Simulation summary

1. Br₆KNaPb₂ [R3], under uniaxial strain of +2.4% in the [1-100] direction, other dimensions fixed: DFT-PBEsol theoretical bandgap energy 2.60 eV
2. Ga₂MgS₂Te₂ [C2]: PET-OMAD-S+D3(BJ) (machine-learned potential) bulk modulus 39 GPa
3. Mn4Fe2Si3Ge3 [Imm2]: DFT-r2SCAN average DOS within approximately ±0.4 eV of the Fermi level 0.360 states/eV per atom, degree of spin polarisation around EF -25.44 %, highest zone-center phonon frequency of the computed cell 392.0 1/cm, max. atomic spin moment ms 2.363 μB, E_mix (ref. Mn₂FeGe₃ and Mn₂FeSi₃, both Cmmm) 27.73 meV/atom
4. Pt₃S₃Se₅Ti [Pm], lattice parameters set to ZrPt₃S₃Se₅ values: r²SCAN+D3(BJ) theoretical lowest direct band-gap energy E_dir 0.486 eV
5. BiPSb₂Se₄Te₂ [Cm]: PET-MAD-S 1.6+D3(BJ) (machine-learned potential) bulk modulus 25 GPa
6. Au₂CsRbSe₄Te₂ [C2]: PET-OMat-S (machine-learned potential) speed of sound (shear waves, polycrystal) 0.975 km/s, θD^el 98.62 K
7. AsGa₃InN₃ [P3m1]: PET-OMat-S (machine-learned potential) lowest zone-center optical phonon frequency (negative if imaginary) 59.41 1/cm
8. AuBa₂IO₂ [R-3m]: DFT-HSE06 theoretical bandgap energy 3.41 eV